Calculations on one sulfur atom captured by a single vacancy in iridium (Fm-3m, cubic) (vacancies in equilibrium, under 1 bar each of H2S and H2, if no compound forms) with r²SCAN+rVV10 on rescaled r²SCAN geometries (remark: not checked against measurements) yield a log₁₀ solubility of S (S/host atomic ratio) at 100 °C of -35.8, a log₁₀ solubility of S (S/host atomic ratio) at 400 °C of -20.5 and a log₁₀ solubility of S (S/host atomic ratio) at 800 °C of -13.3.
With r²SCAN, we obtain for S_i in copper (Fm-3m, cubic) (under 1 bar each of H2S and H2, if no compound forms) (remark: not checked against measurements) a log₁₀ solubility of S (S/host atomic ratio) at 100 °C of -41.3, a log₁₀ solubility of S (S/host atomic ratio) at 400 °C of -24.0 and a log₁₀ solubility of S (S/host atomic ratio) at 800 °C of -15.8.
With RPBE on rescaled r²SCAN geometries, we obtain for one sulfur atom captured by a single vacancy in tungsten (Im-3m, cubic) (vacancies in equilibrium, under 1 bar of S2, if no compound forms) (remark: not checked against measurements) a log₁₀ solubility of S (S/host atomic ratio) at 100 °C of -31.2, a log₁₀ solubility of S (S/host atomic ratio) at 400 °C of -18.9 and a log₁₀ solubility of S (S/host atomic ratio) at 800 °C of -13.1.
Calculations on S_i in titanium aluminide (P4/mmm, tetragonal) (under 1 bar each of H2S and H2, if no compound forms) with r²SCAN+rVV10 on rescaled r²SCAN geometries (remark: not checked against measurements; run without spin, though r2SCAN would give the crystal moments) yield a log₁₀ solubility of S (S/host atomic ratio) at 100 °C of -9.2, a log₁₀ solubility of S (S/host atomic ratio) at 400 °C of -6.5 and a log₁₀ solubility of S (S/host atomic ratio) at 800 °C of -5.2.
With PBEsol on rescaled r²SCAN geometries, we obtain for one sulfur atom captured by a single vacancy in molybdenum (Im-3m, cubic) (vacancies in equilibrium, under 1 bar each of H2S and H2, if no compound forms) (remark: not checked against measurements) a log₁₀ solubility of S (S/host atomic ratio) at 100 °C of -14.0, a log₁₀ solubility of S (S/host atomic ratio) at 400 °C of -8.2 and a log₁₀ solubility of S (S/host atomic ratio) at 800 °C of -5.3.
With r²SCAN, we obtain for one sulfur atom captured by a single vacancy in rhodium (Fm-3m, cubic) (vacancies in equilibrium, under 1 bar each of H2S and H2, if no compound forms) (remark: not checked against measurements) a log₁₀ solubility of S (S/host atomic ratio) at 100 °C of -16.7, a log₁₀ solubility of S (S/host atomic ratio) at 400 °C of -9.8 and a log₁₀ solubility of S (S/host atomic ratio) at 800 °C of -6.4.
With r²SCAN, we obtain for S_i in palladium (Fm-3m, cubic) (under 1 bar of S2, if no compound forms) (remark: not checked against measurements; run without spin, though r2SCAN would give the crystal moments) a log₁₀ solubility of S (S/host atomic ratio) at 800 °C of -3.1.
With r²SCAN, we obtain for S_i in nickel monosilicide (Pnma, orthorhombic) (S takes a site of Ni and pushes that atom out, under 1 bar each of H2S and H2, if no compound forms) (remark: not checked against measurements) a log₁₀ solubility of S (S/host atomic ratio) at 100 °C of -53.4, a log₁₀ solubility of S (S/host atomic ratio) at 400 °C of -30.9 and a log₁₀ solubility of S (S/host atomic ratio) at 800 °C of -20.3.
With RPBE on rescaled r²SCAN geometries, we obtain for S_i in IrAl (Pm-3m, cubic) (under 1 bar of S2, if no compound forms) (remark: not checked against measurements; the real crystal is probably full of vacancies, unlike this ideal one; the small cell strains the interstitial, raising its energy) a log₁₀ solubility of S (S/host atomic ratio) at 100 °C of -81.7, a log₁₀ solubility of S (S/host atomic ratio) at 400 °C of -47.3 and a log₁₀ solubility of S (S/host atomic ratio) at 800 °C of -31.2.
With r²SCAN+rVV10 on rescaled r²SCAN geometries, we obtain for S_i in ruthenium aluminide (Pm-3m, cubic) (under 1 bar each of H2S and H2, if no compound forms) (remark: not checked against measurements) a log₁₀ solubility of S (S/host atomic ratio) at 100 °C of -41.5, a log₁₀ solubility of S (S/host atomic ratio) at 400 °C of -24.3 and a log₁₀ solubility of S (S/host atomic ratio) at 800 °C of -16.2.